Computed values

| crystal | case | functional | remark | segregation energy at the most stable site, relative to an interstitial site in bulk Mo (negative = favorable segregation) [eV] |
|---|---|---|---|---|
| B at the Σ7 (321)[-111] symmetric tilt grain boundary in bcc Mo | one solute atom per 0.93 nm² | RPBE | the same calculation in r2SCAN missed its lab check | -2.60 |